Simulation summary

With r2SCAN+SOC, we obtain for La₃RhSe₂ (space group No. 139) an average DOS within approximately ±0.2 eV of the Fermi level of 0.711 states/eV per atom.

Calculations on a thin film exposing the (100) face of CoCu₂Al₄ (thickness ≈ 12 Å, indices referred to the ordered cell, Sn substituted for the outermost Al) with DFT-HSE06 yield an average DOS within approximately ±0.2 eV of the Fermi level of 0.383 states/eV per atom.

Calculations on a thin film exposing the (100) face of MnAu₃ (~8 Å thick, outermost Au replaced by Ag) with DFT-PBEsol yield an average DOS within approximately ±0.2 eV of the Fermi level of 0.546 states/eV per atom and a largest single-site spin moment (m_max) of 4.193 μ_B.

Calculations on the (11-20) surface of LaHfGe3 (space group P63/mmc) (9.6 Å film) with DFT-HSE06 yield an average DOS within approximately ±0.2 eV of the Fermi level of 0.267 states/eV per atom.

Calculations on a (101̄0) slab of Pt₃SeTe₅ (space group No. 157) (18.1 Å slab) with SG4 yield an average DOS within approximately ±0.2 eV of the Fermi level of 0.370 states/eV per atom.

Calculations on Sc₅GeS₄ (space group No. 87) with DFT-r2SCAN yield an average DOS within approximately ±0.2 eV of the Fermi level of 0.437 states/eV per atom.

Calculations on the (100) surface of HoRh2B2C (space group I4/mmm) (3.7 Å film) with DFT-PBEsol (remark: not the ground state; doubtful) yield an average DOS within approximately ±0.2 eV of the Fermi level of 1.008 states/eV per atom.

Calculations on the (110) surface of ZrW2MoN2 (space group P4mm) (4.3 Å film) with HSE12+SOC (remark: doubtful) yield an average DOS within approximately ±0.2 eV of the Fermi level of 0.518 states/eV per atom.

Calculations on a (0 0 1) slab of ZrTiC (space group No. 12) (10.8 Å slab) with DFT-PBEsol yield an average DOS within approximately ±0.2 eV of the Fermi level of 0.917 states/eV per atom.

Calculations on Sr₂BeP₂ (space group No. 36) with DFT-PBEsol yield an average DOS within approximately ±0.2 eV of the Fermi level of 0.097 states/eV per atom, a shear modulus (VRH average) of 29.82 GPa, a Hill Young's modulus EH of 74.34 GPa, a νH of 0.246, an aggregate compressional wave velocity VP of 5.084 km s⁻¹ and a S-wave velocity of the polycrystalline material of 2.949 km s⁻¹.

Calculations on a (101̄0) slab of Mg₃Sc₃CuGe₂ (space group No. 189) (18.1 Å slab) with vdW-DF3-opt2 yield an average DOS within approximately ±0.2 eV of the Fermi level of 0.471 states/eV per atom.

Calculations on a (0 0 1) slab of BaNiGa₂ (space group No. 63) (14.1 Å slab) with DFT-PBEsol yield an average DOS within approximately ±0.2 eV of the Fermi level of 0.719 states/eV per atom.

With DFT (LDA), we obtain for 2H-Au an average DOS within approximately ±0.2 eV of the Fermi level of 0.297 states/eV per atom and an avg. Fermi velocity vF of 12.75 10⁵ m/s.

Calculations on a (1 0 0) slab of Pd₂ZnIn₂ (space group No. 127) (6.9 Å slab) with optPBE-vdW (remark: doubtful) yield an average DOS within approximately ±0.2 eV of the Fermi level of 0.478 states/eV per atom.

With SOGGA, we obtain for a thin film exposing the (101̄0) face of WCr₂ (~8 Å thick, outermost Cr replaced by Mo) an average DOS within approximately ±0.2 eV of the Fermi level of 1.202 states/eV per atom.

Calculations on a (1 0 1) slab of TiNb₄Mo₅ (space group No. 123) (12.5 Å slab) with rVV10 yield an average DOS within approximately ±0.2 eV of the Fermi level of 0.906 states/eV per atom.